Calculated properties

Task: estimate the HSE06-D3(BJ)//r2SCAN+rVV10 result for the reaction Ge-O-H* + LaCp3 → Ge-O-La(C5H5)2* + CpH (next cycle's ligand exchange; following O-H* + GeCl4 → O-GeCl3* + HCl and then O-GeCl3* + H2O → O-GeCl2(OH)* + HCl and then O-GeCl2(OH)* + H2O → O-GeCl(OH)2* + HCl and then O-GeCl(OH)2* + H2O → O-Ge(OH)3* + HCl; the grafted Ge is bonded to one O of the surface) on α-cristobalite SiO₂(101) slab with 4.9 single Si–OH groups per square nanometer of surface (1.63 nm² surface cell) (remark: not checked against measurements).
Answer: ΔE_ads of the pre-reaction complex (negative when bound) -1.49 eV, reaction energy from separated reactants to separated products -0.54 eV, ΔE from infinitely separated reactants to infinitely separated products for the best of the sites tested -1.03 eV, net energy change for adsorption plus surface reaction, starting from separated reactants and excluding product desorption -1.23 eV and energy change on desorption of the product molecule (adsorbed → gas) 0.69 eV

Q: What does PW6B95-D3(BJ)//ωB97X-D3(BJ) give for an intermediate of the gas-phase protolysis HfI4 + (CH3)2NNH2 → Hf(CH3N(CH3)NH)I3 + HI (singlet, whose only reacting bonds are the old H-N and the new Hf-N) (remark: not checked against measurements)?
A: The relative enthalpy at 298 K (vs. separated reactants) is -1.3 kJ/mol.

Task: estimate the r2SCAN meta-GGA result for substitutional Sn on the Ta site in amorphous Ir₄₅Ta₅₅ (mean across local environments, one per site) (remark: not checked against measurements; a learned potential made the glass; only 2 sites gave a value).
Answer: E_sub with μ_Sn and μ_Ta set to the bulk elements 0.88 eV

Q: What does BEEF-vdW on rescaled rev-vdW-DF2 geometries give for Pd occupying a single Al vacancy 5.5 Å below the γ-TiAl(110) surface with Al termination (planes indexed using the cell with four atoms) (remark: the same calculation in rev-vdW-DF2 missed its lab check on pure metals)?
A: The Pd_Al defect formation energy with chemical potentials from solid Pd and solid Al is -0.20 eV.

Task: estimate the HSE06 hybrid DFT result for Cl on O's site in amorphous Ga-Zn oxide (Ga:Zn = 2:1) (at an O site originally bonded to Ga at 1.83 Å, Ga at 1.84 Å, Zn at 2.02 Å) (remark: a learned potential made the glass; not checked against measurements; one site in one model; includes a lasting rearrangement of the glass).
Answer: reaction energy Er for occupying the vacant O site from ½Cl₂ (charge state going from 0 to +1, electron chemical potential at the CBM, negative if downhill) -1.59 eV and reaction energy Er for occupying the vacant O site from ½Cl₂ (charge state going from +2 to +1, electron chemical potential at the CBM, negative if downhill) -3.05 eV

Task: estimate the r2SCAN ΔSCF result for Ta on Zr's site next to interstitial O in monoclinic ZrO2 (P21/c) (charge -1, atom: Zr with 8 O at 2.05 to 2.40 Å, 2.3 Å from the defect) (remark: such values missed their lab check, which had only other elements).
Answer: Zr 3d core-electron binding energy shift (ΔCEBE) relative to the pristine lattice -0.23 eV, initial-state term of ΔEB(Zr 3d) (defective minus perfect crystal) -0.15 eV and final-state contribution to the Zr 3d core-level shift relative to the perfect crystal -0.08 eV

Q: What does r2SCAN meta-GGA give for an O atom (bonded to 4 In; 3.35 Å from the defect) at interstitial H (charge -1; as H on metal; nearest metals In at 1.7 Å, Zn at 2.2 Å, Ga at 3.0 Å, In at 3.1 Å and In at 3.5 Å) in amorphous In-Ga-Zn oxide (In:Ga:Zn = 10:1:1) (remark: such values missed their lab check; a learned potential made the glass; usually not the lowest form at this charge; includes a lasting rearrangement of the glass; the sign means little, as η is near 1)?
A: The ¹⁷O QCC (C_Q) is 1.28 MHz and the asymmetry parameter of the nuclear quadrupole interaction is 0.92.

Q: What does RPBE//rev-vdW-DF2 give for I loss from adsorbed AlI₃ to give AlI₂* and I* on Al/Sc-terminated Al₃Sc(111) with 16.4 atoms/nm² of predeposited Al (1.16 nm² surface supercell) (remark: the surface itself rearranges; counts from the reactant's rearranged layer)?
A: The transition-state energy referenced to the vapor-phase reactant is -1.29 eV and the coverage-induced shift of the transition-state energy from its clean-surface value, both relative to the gas phase is -0.16 eV.

Task: estimate the r2SCAN meta-GGA result for an O atom (bonded to 3 Ga; 2.85 Å from the defect) at an O vacancy holding one H (charge +1; as H on metal; the missing O was bonded to 3 Ga; nearest metals Ga at 1.7 Å, Ga at 2.7 Å, Ga at 2.8 Å, Ga at 3.1 Å and Ga at 3.4 Å) in amorphous Ga-Zn-O with Ga:Zn = 5:1 (remark: not checked against measurements; a learned potential made the glass; without the cell's charged background, about 0.2 eV higher per unit of positive charge; with the core hole its sign may differ).
Answer: O 1s BE shift (initial state only) vs. mean O BE of the defect-free film -0.16 eV and initial-state O 1s core-level binding energy shift relative to the same atom in the defect-free structure 0.03 eV

Task: estimate the DD-RSH-CAM result for Si-site Pd in hafnon (hafnium silicate).
Answer: free-to-bound emission linewidth at room temperature (hole capture in charge state -2) 0.72 eV

Task: estimate the ωB97M-V/SMD//B3LYP-D4 result for hydrolysis of the Mo–O bond in the MoO₃ cluster model MoO₂(OH)-OMoO₂OH by H2O in aqueous solution (extra explicit H2O: 2, medium: pure water, reaction: hydrolysis) (remark: this method missed its lab check; the change with temperature is unreliable; the metal has fewer neighbors than in many solids, so may react far more easily than its film; the metal may hold too few waters; ωB97M-V's barriers on metals are below measured ones; forms with a further bridge, which can be much lower, were left out).
Answer: maximum Gibbs energy rise from the reactants or any minimum to a later transition state at 80 °C 41.9 kJ/mol, common logarithm of the transition-state theory (TST) rate per bond per second in pure water at 80 °C 6.7, maximum Gibbs energy rise from the reactants or any minimum to a later transition state at 160 °C 57.5 kJ/mol and common logarithm of the transition-state theory (TST) rate per bond per second in pure water at 160 °C 6.0

Q: What does LAK on r2SCAN geometries give for an O atom (bonded to 1 In and 2 Ga; to 2 In and 2 Ga without the defect; 2.42 Å from the defect) at an O vacancy holding two H (charge 0; as two H on metals; the missing O was bonded to 3 In and 1 Ga; nearest metals In at 2.1 Å, Ga at 2.2 Å, In at 2.4 Å, In at 2.4 Å and Ga at 3.7 Å) in amorphous mixed oxide of indium, gallium and zinc in the atomic proportions 3:2:1 (remark: such values missed their lab check; a learned potential made the glass; the sign means little, as η is near 1)?
A: The ¹⁷O QCC (C_Q) is 3.24 MHz.

Task: estimate the HSE06-D3(BJ)//r2SCAN+rVV10 with a ωB97M-V cluster correction result for the etch step (*Ge)Ge(OH)3 + H2O(g) + NH3(g) → *GeH + Ge(OH)4(g) + NH3(g) (H2O breaking the last Ge-Ge back bond, with NH3 as the proton's relay; once the site has reacted with 2 H2O) on Ge(111) surface with each topmost Ge atom bonded to one H atom (1.25 nm² supercell) (remark: not checked against measurements).
Answer: total binding energy of the two coadsorbed reactants relative to the free molecules and surface (negative if bound) -0.89 eV

Task: estimate the r2SCAN meta-GGA result for a Si dangling bond (backed by one Ge, one O and one Si) near the interface of SiO2 on Si0.5Ge0.5(001) strained to Si (0.7 Å into the Si0.5Ge0.5 from interface 2, total charge 0, reaction: Si-H + H′2 → Si-H′ + HH′) (remark: one path at one site in one model; the same calculation in HSE06 missed its lab check).
Answer: ΔETS relative to a lone neutral passivated DB and H₂ gas 2.24 eV

Task: estimate the PBEsol ΔSCF on r2SCAN+rVV10 geometries result for a surface Hf atom (bonded to 4 O and 2 F, and to C of the adsorbate; 1.1 Å below the adsorbate-free surface's top heavy atom) beside intact adsorbed CO on fluorinated monoclinic HfO2(001), with 7.6 bridging F per nm² (coverage 0.95 per nm²) (remark: its lab check passed, but had no case like this; one of several forms of this termination; the surface is metastable, as it has a lower form; less sure for a transition metal in a compound).
Answer: ΔBE(Hf 4f7/2) vs. the substrate peak 0.16 eV

Task: estimate the G0W0@ωB97X-D3(BJ)//ωB97X-D3(BJ) result for gaseous Nb(SiH3)F4 (name: tetrafluoro(silyl)niobium) (remark: not checked against measurements).
Answer: binding energy of occupied level 13 counted down from the HOMO, degenerate levels counted once 36.7 eV

Q: What does HSE06 hybrid DFT give for Mg on Ga's site next to Zn on Ga's site in wurtzite GaN (P63mc) (charge -1, spin 1/2, about C1 symmetry, nucleus: Zn with 4 N at 1.99 to 2.06 Å, part of the defect, 2.06 Å from the atom with the most spin) (remark: the isotropic part lacks core polarization)?
A: The isotropic hyperfine coupling constant of ⁶⁷Zn is -45.2 MHz and the axial hyperfine parameter b(⁶⁷Zn) (where A∥ = a + 2b) is 7.24 MHz.

Task: estimate the optB88-vdW//rev-vdW-DF2 result for (CH₃)₂NNH₂ adsorbed on Mo(110) already carrying 10.7 F adatoms per square nanometre (1.12 nm² surface supercell) (remark: the same calculation in rev-vdW-DF2 missed its lab check on clean surfaces; the layer rearranges into a higher form than its reference, and a lower one may exist; the layer has a lower arrangement that the search missed).
Answer: ΔE_ads (negative for stable adsorption) -2.13 eV and change in adsorption energy relative to the clean surface (positive = weaker binding) -0.33 eV

Q: What does optB88-vdW//rev-vdW-DF2 give for the decomposition of chemisorbed or physisorbed SiF₂ to surface-bound SiF and F on Co/Si-terminated CoSi₂(110) (remark: the same calculation in rev-vdW-DF2 missed its lab check)?
A: The activation energy (Ea) relative to the adsorbed reactant state is 0.74 eV and the transition-state energy referenced to the vapor-phase reactant is -1.15 eV.

Q: What does r2SCAN+rVV10 give for the band of the N-H stretch of hydrogen-bonded NH2 bonded to Si (the lower in wavenumber of 2 such; one mode per cell) at the reacting site after the step N-HfCl(NH2)2* + NH3 → N-Hf(NH2)3* + HCl (earlier: HfCl4 binds at N-H and loses Cl as HCl, then NH3 replaces the grafted group's Cl with NH2, releasing HCl (twice)) on β-Si₃N₄(0001) with 6.0 NH₂/nm² and 6.0 NH/nm² (1.5 nm² supercell) (remark: the product may have lower forms)?
A: The average length of the bonds undergoing the stretching vibration is 1.026 Å, the axial component of the bond's Cartesian interatomic force constant is 36.0 eV/Å² and the length of the H···N hydrogen bond is 2.02 Å.

Q: What does B2GP-PLYP-D3(BJ)//ωB97X-D3(BJ) give for gaseous MnCp(CO)2(NCMe)⁺ (doublet, cation of: (acetonitrile)dicarbonyl(cyclopentadienyl)manganese)?
A: The sextet–doublet electronic energy difference, E(sextet) − E(doublet) is 0.75 eV.

Q: What does r2SCAN+rVV10 give for wz-ZnS with a cation-site Cd concentration of 41.7% (fully relaxed, single Zn₂₈Cd₂₀S₄₈ SQS, single domain) (remark: not checked against measurements)?
A: The piezoelectric coefficient e33 is 0.35 C m⁻², the piezoelectric coefficient e31 is -0.22 C m⁻², the piezoelectric coefficient e15 is -0.18 C m⁻² and the effective piezoelectric stress coefficient e31,f of a clamped film is -0.36 C m⁻².

Task: estimate the DD-r2SCAN + one-dimensional multiphonon theory with HSE06 coupling result for the B–vacancy complex (B_Al–V_N) in wurtzite aluminum nitride (total spin moment of 1 μB in the 0 charge state and 0 μB in the -1 charge state) (remark: a lower electronic state was found; one vibration describes it poorly; near or past the s-wave limit, so it only shows fast capture; depends on where the coupling is taken; such values missed their lab check badly, and real capture can be far faster).
Answer: electron capture cross-section σn at room temperature via direct multiphonon emission, defect charge q = 0 before capture 5e-13 cm²

Q: What does TASK on r2SCAN geometries give for R3m-phase InGaZnO₄ doped on the Zn site at Pb/(Pb + Zn) = 11.1 at.% (1.4×10²¹ Pb atoms/cm³) (crystal with separate Ga and Zn layers, neutral dopants in a periodic supercell, undoped r2SCAN lattice parameters, without SOC) (remark: not checked against measurements)?
A: The ratio of doped to pristine conduction band velocity where EF would lie with one electron per dopant, corrected for the array's zone folding is 0.93, the Bloch character of the unfolded conduction band at the filling level for one electron per dopant atom is 86 %, the Pb-projected weight of the conduction band at the EF expected for one electron per dopant is 2.3 % and the contribution of the replaced host atom to the conduction band before doping, at the Fermi level for one electron per dopant is 0.8 %.

Q: What does r2SCAN+rVV10 give for Se-site P in ordered GeSe₀.₂₅S₀.₇₅ (P1̄) (ordered alloy)?
A: The number of unpaired electrons (q = 0) is 1, the number of unpaired electrons (q = -1) is 0.0 and the P local moment for q = 0 (PAW sphere) is 0.13 μB.

Task: estimate the rev-vdW-DF2 result for the reaction N2H4* → 2 NH2* on Ir(111) precovered with 2.9 PF3 per nm² (1.03 nm² cell) (remark: not checked against measurements).
Answer: ΔrE for separately adsorbed species -1.01 eV

Task: estimate the r2SCAN with semicore states result for an In atom (bonded to 7 O at 2.06 to 2.55 Å) in amorphous In-Ga oxide (In:Ga = 2:1) (defect-free, quenched sample 8) (remark: such values missed their lab check, which had only other elements; a learned potential made the glass; the sign means little, as η is near 1).
Answer: quadrupole coupling constant C_Q of ¹¹⁵In 186 MHz

Q: What does optB88-vdW//rev-vdW-DF2 give for the C₂H₅ + O → CH₃CH + OH reaction with all species adsorbed on Rh(100) (remark: not checked against measurements)?
A: The ΔrE for separately adsorbed species is -0.27 eV.

Task: estimate the r2SCAN meta-GGA result for an In atom (neighbours O at 2.02, 2.07, 2.08 and 2.18 Å; nearest metal Ga at 2.98 Å; 1.85 Å from the defect) at an O vacancy with one H 4.1 Å away (charge 0; as H on metal; the missing O was bonded to 2 In, 1 Ga and 1 Zn; the metals nearest to the vacant site are In at 1.9 Å, In at 2.1 Å, Zn at 2.2 Å, Ga at 3.3 Å and Ga at 3.4 Å) in amorphous InGaZnO₄ (remark: a learned potential made the glass; it may ionize in a larger cell; this form is never the stable one in HSE06).
Answer: Ns↑ − Ns↓ in the atom's PAW sphere 0.013 electrons, p contribution to the atom's net spin in its projector augmented-wave (PAW) sphere 0.016 electrons and spin-up minus spin-down d occupation in the atom's PAW sphere 0.012 electrons

Task: estimate the r2SCAN meta-GGA result for the P–P complex (P_In–P_In) in zincblende indium phosphide (q = 0) (remark: such values missed their lab check, which had only other elements; one k-point can split like atoms by about 0.3 eV).
Answer: initial-state P 2p core-level shift ΔEB with respect to the perfect crystal for the atom at 0.9 Å from the defect centre 0.07 eV, initial-state P 2p core-level shift ΔEB with respect to the perfect crystal for the atom at 1.8 Å from the defect centre 0.92 eV, initial-state P 2p core-level shift ΔEB with respect to the perfect crystal for the atom at 2.6 Å from the defect centre 0.49 eV, initial-state P 2p core-level binding-energy shift relative to the perfect crystal (single atom 3.0 Å from the defect center, lower value of the 2 inequivalent sites at that distance) -0.56 eV, initial-state chemical shift of the phosphorus 2p binding energy, referenced to the perfect lattice, for the atom with the higher value of 2 distinct kinds lying 3.0 Å from the centre of the defect 1.62 eV and initial-state In 3d core-level shift ΔEB with respect to the perfect crystal for the atom at 3.1 Å from the defect centre -0.12 eV

Task: estimate the LAK on r2SCAN geometries result for an H atom (neighbours Ga at 1.82 Å (which has 4 O), Ga at 1.85 Å (5 O); nearest O at 2.64 and 2.69 Å) at an O vacancy holding one H (charge 0; as H on metal; the missing O was bonded to 2 Ga; nearest metals Ga at 1.7 Å, Ga at 2.1 Å, Ga at 2.7 Å, Zn at 2.8 Å and Zn at 3.1 Å) in amorphous mixed oxide of indium, gallium and zinc in the atomic proportions 1:4:1 (remark: a learned potential made the glass; it may ionize in a larger cell; this form is never the stable one in HSE06).
Answer: Ns↑ − Ns↓ in the atom's PAW sphere 0.031 electrons

Task: estimate the rev-vdW-DF2 result for Ni in place of one Ti atom in the top plane of the Si/Ti-terminated C54-TiSi2(131) surface (axes a < b < c) (remark: this method missed its lab check on pure metals).
Answer: substitution energy relative to bulk Ti and ferromagnetic bulk Ni -0.02 eV and impurity segregation energy, E(this site) − E(same site type 4.6 Å deep) -1.78 eV